According to DFT (r2SCAN), Ge substituting for In at the In-core 60° perfect dislocation in InP (space group F-43m) (Burgers vector 1/2⟨110⟩, line along ⟨110⟩, glide plane (111), core structure: glide set, with a 5/7 ring and a single period, one defect per 16.7 Å of line) (remark: this method missed its lab check in Si; includes the potential of a charged line, which depends on the cell) has a binding energy to the dislocation (positive = attractive) at a Fermi level 0.22 eV above the VBM of 0.50 eV and a binding energy to the dislocation (positive = attractive) at a Fermi level 0.89 eV above the VBM of 1.11 eV.
According to LAK on r2SCAN geometries, an O atom (bonded to 1 Ga and 3 Zn; 3.06 Å from the defect) at an O vacancy holding one H (charge -1; as H on metal; the missing O was bonded to 4 Zn; nearest metals Zn at 1.8 Å, Zn at 1.8 Å, Zn at 2.0 Å, Zn at 2.2 Å and Ga at 3.1 Å) in gallium zinc oxide (amorphous, 1 Ga per 2 Zn) (remark: such values missed their lab check; a learned potential made the glass; it may ionize in a larger cell; metals trap two of the electrons, and in HSE06 such forms are almost never as stable as charge +1) has a ¹⁷O quadrupolar coupling constant C_Q of -3.11 MHz.
At the ωB97X-D3(BJ) level, the gas-phase reaction WCl5 + Si(NH2)(OSiH3)3 → W(NH2)Cl4 + SiCl(OSiH3)3 (second reactant: a molecular model of an amino group on oxide; surface modeled: silicon oxynitride) shows an entropy of reaction at 298 K and 1 bar of -2.3 J/(mol K).
According to PBE0-D3(BJ)//ωB97X-D3(BJ), the gas-phase silylation Ir(EtCp)(CO)2 + SiH4 → Ir(SiH3)(CO)2 + EtCpH (EtCpH: 1-ethylcyclopentadiene) (remark: not checked against measurements) has a Δ<sub>r</sub>H(298 K) of 142.9 kJ/mol.
According to hybrid DFT (HSE06), Mg on Si's site next to interstitial F in 4H-SiC (space group P63mc) (4H polytype, charge +1, spin 1, on the quasi-cubic site of Si, about Cs symmetry, nucleus: Si with 4 C at 1.85 to 1.89 Å, 1.85 Å from the atom with the most spin, mean of 2 alike, the higher in isotropic coupling's size of 2 such) has a spin density integrated over the atom's Voronoi cell of 0.000 electrons, a site-projected net spin of s character (PAW sphere) of -0.003 electrons, a PAW-sphere p spin population of the atom of -0.007 electrons and a d-orbital spin population in the atom's PAW sphere of 0.008 electrons.
According to HSE06 on r2SCAN geometries, an O atom (bonded to 1 In and 1 Ga; to 2 In and 1 Ga without the defect; 1.68 Å from the defect) at interstitial H (charge +1; as a hydroxyl; nearest metals In at 2.5 Å, Zn at 2.5 Å, Zn at 2.8 Å, In at 2.9 Å and In at 3.0 Å) in amorphous InGaZnO_x (In/Ga/Zn molar ratio 3/2/1) (remark: such values missed their lab check; a learned potential made the glass; the sign means little, as η is near 1) has a ¹⁷O quadrupolar coupling constant C_Q of -3.81 MHz.
At the hybrid DFT (HSE06) level, C<sub>B</sub>-Mg<sub>B</sub> in hexagonal BN (at the measured lattice, charge +1, C1 symmetry, local vibrational mode: the only one, mainly a stretch of N-C) (remark: may lie within the host's longitudinal optical band) shows a harmonic vibrational wavenumber of 1606 1/cm.
According to HSE06 on r2SCAN geometries, an O atom (bonded to 3 Ga; 2.23 Å from the defect) at an O vacancy (charge +2; the missing O was bonded to 3 Ga; nearest metals Ga at 1.6 Å, Ga at 2.0 Å, Ga at 2.1 Å, Ga at 3.6 Å and Ga at 3.6 Å) in Ga<sub>2</sub>O<sub>3</sub> (amorphous) (remark: such values missed their lab check; a learned potential made the glass; includes a lasting rearrangement of the glass) has a ¹⁷O quadrupolar coupling constant C_Q of 6.62 MHz.
According to r2SCAN ΔSCF on r2SCAN+rVV10 geometries, a surface Si atom (bonded to 3 Si, and to C of the adsorbate; 2.0 Å below the adsorbate-free surface's top heavy atom) beside reacted AlMe2Cl (split into CH3AlBrCl (with Br from the slab, with no bond to the surface) and CH3 (on Si)) on 2×1-reconstructed Si(100) slab with both atoms of every dimer singly Br-terminated (surface concentration Γ = 0.85 nm⁻²) (remark: its lab check passed, but had no case like this; other products may be lower) has a Si 2p3/2 BE (vs. E<sub>vac</sub> of the adsorbate-free surface, one-point calibration to experiment) of 104.77 eV, an E<sub>B</sub>(Si 2p3/2) − E<sub>B</sub>(substrate Si 2p3/2) of 0.09 eV, an initial-state Si 2p3/2 chemical shift referenced to the substrate signal of -0.15 eV and a Si 2p3/2 core-level shift from the substrate line (final-state part only) of 0.24 eV.
According to r2SCAN+rVV10//rev-vdW-DF2, Co(CH<sub>2</sub>CHCH<sub>2</sub>)(CO)<sub>3</sub>(ads) on (Co,Si)-terminated CoSi(100) with I preadsorbed at 5.1 nm⁻² (slab cell with a surface area of 1.56 nm²) (remark: the same calculation in rev-vdW-DF2 missed its lab check on clean surfaces; the energy of spin polarization is rev-vdW-DF2's; an adsorbed state may be short-lived; the slab's lower magnetic state isn't used; it binds differently on the clean surface) has an adsorption energy penalty vs. the clean surface (positive = weaker binding) of 1.90 eV.
According to r2SCAN+rVV10, an α-In2Se3-type monolayer of Al2S2Se (S-Al-S-Al-Se from the bottom) (the polar form is the one with its fourfold metal below, lowest form kept from a search in a 1×1 cell, on the polar form's lattice, space group P3m1) (remark: not checked against measurements; only roughly relaxed, and may have returned to the polar or another known form) has a ΔE<sub>tot</sub> w.r.t. the polar polymorph of 4.00 meV per 5-atom cell, an absolute electrostatic potential step across it of 2.15 V and a thickness from atomic positions (z<sub>max</sub> − z<sub>min</sub>) of 5.90 Å.
At the DFT (r2SCAN) level, Ti (space group P6<sub>3</sub>/mmc) (remark: not checked against measurements) shows a bulk ballistic G/A along [10-10] (T = 300 K) of 0.595 ×10¹⁵ S/m².
According to r2SCAN+rVV10, the P21/c monoclinic phase of Hf<sub>0.5</sub>Zr<sub>0.5</sub>O<sub>2</sub> with Tm dopants at 6.25% of cation sites and charge-neutralizing O vacancies at 1.56% of sites (zero pressure, one Hf<sub>15</sub>Zr<sub>15</sub>Tm<sub>2</sub>O<sub>63</sub> SQS) has a mean Bader charge on Tm atoms of 2.21 e, a mean Bader charge on Hf atoms of 2.72 e, a mean Bader charge on Zr atoms of 2.68 e and a mean Bader charge on O atoms of -1.35 e.
At the PBEsol on HSE06 geometries level, N<sub>O</sub>-Si<sub>Zr</sub> in monoclinic ZrO<sub>2</sub> (charge 0, spin 1/2, on the O site with 4 Zr at a mean 2.21 Å, about C1 symmetry, nucleus: Zr with 6 O at 2.03 to 2.26 Å and 1 N at 2.46 Å, 2.46 Å from the atom with the most spin) (remark: this charge is never the stable one; the isotropic part is numerically unsure by about 3 MHz; the isotropic part lacks core polarization) shows an isotropic ⁹¹Zr HFCC of -2.81 MHz.
At the hybrid DFT (HSE06) level, the Re<sub>B</sub> defect in Al<sub>7</sub>BN<sub>8</sub> (space group Cm) (atomically ordered alloy, each species in equilibrium with its pure elemental phase) (remark: a hybrid suits this metal reservoir poorly; not checked against measurements) shows an energy of defect formation with the Fermi level at the gap centre of 3.44 eV, a most stable charge state with the Fermi level at midgap of 1 e, a formation energy in the +4 charge state with the Fermi level at the valence band maximum of -1.58 eV, a formation energy in the +3 charge state with the Fermi level at the valence band maximum of -1.52 eV, a formation energy in the +2 charge state with the Fermi level at the valence band maximum of -1.10 eV and a formation energy in the +1 charge state with the Fermi level at the valence band maximum of 0.92 eV.
According to r2SCAN on r2SCAN+rVV10 geometries, an O atom (bonded to 3 Pt of the surface) of reacted O3 (split into O2 (on Pt) and O (on Pt)) on bare Pt(111) (coverage 0.94 per nm²) (remark: other products may be lower) has a Bader atomic charge q(O) in the electronic ground state of -0.71 e, a QTAIM charge of O in the presence of the core hole, including the hole's charge of -0.60 e and a number of electrons gained by the adsorbate on core-hole formation from Bader analysis, which overestimates the charge transfer of 0.90.
According to RPBE//rev-vdW-DF2, the reaction Rh(hfac)(CO)2(g) + NH3(g) → Rh(s) + 2 CF3CHO(g) + HCN(g) + 2 CO(g) + 1/2 H2(g) (hfac: hexafluoroacetylacetonate) (remark: this method missed its lab check, putting depositions too far uphill) has a ΔE<sub>el</sub> for the reaction of 3.74 eV, a ΔG at 200 °C with each gas at 1 bar of 0.58 eV, a ΔG at 300 °C with each gas at 1 bar of 0.00 eV and a ΔG at 400 °C with each gas at 1 bar of -0.57 eV.
At the RPBE on r2SCAN geometries level, the Ga<sub>Si</sub> defect in Mo<sub>3</sub>Si (space group Pm-3n) (remark: not checked against measurements) shows a solution energy of Ga relative to bulk Ga and bulk Si of 0.60 eV.
At the rev-vdW-DF2 level, the reaction Ru(C2H5)Cp(CO)2* → Ru(CH3CH)Cp(CO)2* + H* on Ru(10-11) (remark: this method missed its lab check; the barrier may be far too high, as the path may not begin at the reactant's lowest pose) shows an activation energy from the adsorbed reactant of 0.63 eV.
According to DFT (r2SCAN), Al on Ti's site next to Mg on Ti's site in rutile TiO2 (space group P42/mnm) (charge -3, atom: O with 1 Ti at 1.79 Å, 1 Al at 1.87 Å and 1 Mg at 2.03 Å, 1.9 Å from the defect) has a ground-state q<sub>Bader</sub>(O) of -1.30 e and a change in O Bader charge relative to the perfect crystal of -0.13 e.
At the RPBE//rev-vdW-DF2 level, the reaction WCl* → W* + Cl* on Si-terminated tetragonal WSi2(112) precovered with 12.1 Si per nm² (1.24 nm² cell) (remark: the surface itself rearranges; the layer rearranges into a higher form than its reference, and a lower one may exist) shows a reverse activation energy relative to the separately adsorbed products of 0.75 eV.
At the r2SCAN+rVV10 level, a rearranged form of bare β-Si3N4(0001), after adsorbing 1.3 HF per nm² (1.50 nm² cell) shows a mean QTAIM (Bader) atomic charge of added H bonded to 1 N of 0.41 e and an average H–N distance for added H with 1 bonded N neighbours of 1.015 Å.
At the r2SCAN with semicore states level, an O atom (bonded to 4 In at 2.12 to 2.32 Å) in amorphous InGaZnO_x (In/Ga/Zn molar ratio 3/1/1) (defect-free quenched configuration #6) (remark: such values missed their lab check; a learned potential made the glass) shows a ¹⁷O quadrupolar coupling constant C_Q of -3.10 MHz.
At the detailed balance with unit sticking on optB88-vdW//rev-vdW-DF2 level, cyclo[CH<sub>2</sub>CH<sub>2</sub>CH<sub>2</sub>CH<sub>2</sub>CH<sub>2</sub>CH<sub>2</sub>CH<sub>2</sub>CH<sub>2</sub>] adsorbed on Al/Cu-terminated θ-CuAl<sub>2</sub>(101) (remark: the same calculation in rev-vdW-DF2 missed its lab check on binding energies) shows a log10(k<sub>des</sub>/s⁻¹) at 200 °C of 10.1, a log10(k<sub>des</sub>/s⁻¹) at 300 °C of 11.1 and a log10(k<sub>des</sub>/s⁻¹) at 400 °C of 11.8.
At the LC-ωPBE-D3(BJ)/SMD//B3LYP-D4 level, the aqueous oxidation of the Si-Si bond of Si(OH)3-SiH2PH2 (a cluster model of phosphorus-doped silicon) by H2O2 (1 M etchant, +3 explicit H2O, multi-step oxidation) (remark: this method missed its lab check) shows a ΔG of the reactant complex vs. separated reactants (25 °C) of 28.0 kJ/mol, a ΔG‡(TS1) vs. separated reactants (Si–O formation + H transfer, 25 °C) of 76.4 kJ/mol, a ΔG of the first intermediate (adduct) vs. separated reactants at 25 °C of 77.6 kJ/mol, a ΔG(IM2) relative to isolated reactants (adduct, T = 25 °C) of 62.9 kJ/mol, a Gibbs energy of the third transition state relative to the separated reactants (Si-O forms, Si-Si breaks, O-O breaks and 2 H transfers, 25 °C) of 126.9 kJ/mol and a relative Gibbs energy of the post-reaction complex (25 °C, separated reactants as zero) of -523.8 kJ/mol.
According to DFT (r2SCAN), extra C atom at an interstitial site near the amorphous HfO<sub>2</sub>/amorphous InGaZn<sub>4</sub>O<sub>7</sub> interface (1.1 Å into the amorphous InGaZn4O7 from interface 2, bonded to 3 O at charge +4, bonded to 1 In + 2 O at charge 0) (remark: one site in one model; one charge is only metastable; the glass itself may hold the carrier; includes a wider rearrangement of the stack; the defect moves or rebonds away from this site; not converged with the cell's size; an unsure charge correction; its depth differs with its charge; the same calculation in HSE06 missed its lab check) has a trap energy E<sub>T</sub> − E<sub>V</sub> for the +4/0 transition, with respect to the a-InGaZn<sub>4</sub>O<sub>7</sub> valence band of 2.25 eV.
At the DFT (r2SCAN) level, one boron atom introduced into the amorphous Ti<sub>35</sub>Si<sub>22</sub>N<sub>43</sub> structure (in one cell, at the most stable site, with nearby atoms N 1.46, Ti 2.08, Ti 2.37, Ti 2.47 Å away, without zero-point energy) (remark: not checked against measurements; a most stable site has a host atom moved to another place, and a lower one may have been missed; a learned potential made the glass) shows a ΔE<sub>sol</sub> per atom at the most stable site, referenced to α-B (rhombohedral) of -0.21 eV.
At the r2SCAN ΔSCF on r2SCAN+rVV10 geometries level, a C atom (in C8H20N2OTa; bonded to 3 H and C; one of 5 alike) of the adsorbed product of the step O-Ta(NtBu)(NEt2)2* + H2O → O-Ta(NtBu)(NEt2)(OH)* + HNEt2 (earlier: Ta(NtBu)(NEt2)3 binds at O-H and loses NEt2 as HNEt2) on hydroxyl-covered hexagonal La<sub>2</sub>O<sub>3</sub>(0001) bearing 10.0 OH groups per square nanometer (surface concentration Γ = 0.83 nm⁻²) (remark: its lab check passed, but had no case like this; one of several forms of this termination; the surface is metastable, as it has a lower form; the product may have lower forms; a little less sure, as it converged slowly) shows a C 1s BE (vs. E<sub>vac</sub> of the adsorbate-free surface, one-point calibration to experiment) of 288.34 eV.
At the G0W0 from r2SCAN + r2SCAN+rVV10 relaxation energies level, the F<sub>Te</sub> defect in ordered Mg<sub>0.75</sub>Cd<sub>0.25</sub>Te (space group P-43m) (ordered alloy) (remark: spin-orbit coupling matters here, and is left out; the host's gap may be too narrow; not converged with the cell's size; not checked against measurements) shows a (+/-) defect level above the top of the valence band of 2.19 eV.
At the hybrid DFT (HSE06) level, missing oxygen atom in amorphous In-Ga-Zn oxide with In, Ga and Zn in the atomic ratio 10:1:1 (independent structural model 1 with 177 atoms) (remark: a learned potential made the glass; not checked against measurements; a lower path may be missing) shows a macroscopic migration barrier, highest saddle on the easiest long-range path minus deepest-site energy, q = +2 of 1.76 eV.
At the PBE0-D3(BJ)/SMD//B3LYP-D4 level, the aqueous etch step in which water, assisted by H<sub>3</sub>PO<sub>4</sub>, cleaves the Si-Si bond of the Si cluster model SiF<sub>3</sub>-SiH<sub>3</sub> (3 extra explicit H2O, [etchant] = 1 M, associative pathway) (remark: this method missed its lab check) shows a ΔG of the reactant complex vs. separated reactants (25 °C) of 19.9 kJ/mol, a ΔG‡(TS1) relative to separated reactants (Si–O formation + 2 H transfers, 25 °C) of 39.8 kJ/mol, a ΔG of the adduct intermediate with respect to the separate reactants at 25 °C of 19.2 kJ/mol, a TS2 free energy relative to the sum of the isolated reactants (Si-Si breaking, transfer of 2 H, T = 25 °C) of 114.8 kJ/mol and a relative Gibbs energy of the post-reaction complex (25 °C, separated reactants as zero) of -69.7 kJ/mol.
According to r2SCAN+rVV10, the reaction Te-O + HF → Te-F + H-O of one molecule with one Te-O bond in amorphous phase of TeO<sub>2</sub> (at one 1.84 Å bond picked for a low transition state and for a low product, with the attacked Te bonded to 3 O, and the leaving O to 1 Te) (remark: this method missed its lab check on reaction energies; a learned potential made the glass; the molecule splits at another bond first; the attacked bond doesn't fully break) has a ΔE<sub>rxn</sub> (vs. free molecule + empty glass, negative = favourable) of -1.18 eV.